| formula | case | functional | remark | ΔE_r (each adsorbed species calculated separately) [eV] |
|---|---|---|---|---|
| formation of Hhfac* and CH3O* from hfac* and CH3OH* on Ir(111) | Hhfac: hexafluoroacetylacetone (enol), hfac: hexafluoroacetylacetonate | optB88-vdW//rev-vdW-DF2 | not checked against measurements | 0.15 |